| Formula | System | Functional | Remark | (+1/-1) charge transition level above the VBM of GaN [eV] |
|---|---|---|---|---|
| N vacancy with 2 F atoms added near the interface between Si3N4 and the polar faces of GaN | 1.4 Å from the N-face GaN (000-1) interface (interface 2) into the amorphous Si3N4 | HSE06 | one site in one model; this method missed its lab check | 2.27 |